Simulation summary

clean TiN(100) surface after addition of 2.8 H/nm², recoil ejection of TiH from the surface, single trajectory, recoil energy 8.873 eV, whole TiH group kicked along the outward surface normal, 5 Ti–N bonds to the surface, group's Ti atom 1.74 Å below the topmost atom, 0.71 nm² cell, 0 K by r2SCAN molecular dynamics → force pulling the TiH back (at 8.8 fs) 2.90 eV/Å, force pulling the TiH back (at 19.3 fs) 4.40 eV/Å, force pulling the TiH back (at 29.8 fs) 4.63 eV/Å, force pulling the TiH back (at 44.8 fs) 2.86 eV/Å, force pulling the TiH back (at 64.3 fs) 1.17 eV/Å, force pulling the TiH back (at 91.3 fs) 0.81 eV/Å